DFT results

1. Ba$_2$In$_5$Ga$_3$ (space group P$\bar{4}$m2), Ga$_{i}^{0}$ center, 30-atom cell, from the pure elements: r2SCAN formation energy 1.58 eV
2. CdZn3STe3 (space group Pm), neutral Zn vacancy (site 3 of 3), 32-atom cell, from the pure elements: MACE-MPA-0 (machine-learned potential) formation energy 2.15 eV
3. HfSnO$_4$ (space group Cmmm), O$_{i}^{0}$ center, 48-atom cell, from the pure elements: r2SCAN formation energy 1.86 eV
4. AuCu$_5$Ga$_2$ (space group I4/mmm), Au$_{Ga}^{0}$ center, 32-atom cell, from the pure elements: PET-MAD-S 1.6 (machine-learned potential) formation energy 0.26 eV
5. Ga$_2$Ti$_2$O$_7$ (space group P2$_1$/c), Ga$_{Ti}^{0}$ center, 44-atom cell, from the pure elements: PBEsol formation energy 5.73 eV
6. Mg$_3$Cd$_4$ZnO$_8$ (space group Pmm2), Va$_{Mg}^{0}$ center (site 2 of 2), 32-atom cell, from the pure elements: N12 (remark: doubtful: it includes the strain energy of another functional's geometry) formation energy 7.12 eV
7. Na$_2$H$_4$AlO$_4$Cl (space group P4/nmm), Va$_{Na}^{0}$ center, 48-atom cell, from the pure elements: PBEsol formation energy 5.29 eV
8. MgZn3S3Te (space group P3m1), neutral Te-on-S antisite (site 3 of 6), 48-atom cell, from the pure elements: r2SCAN formation energy 0.87 eV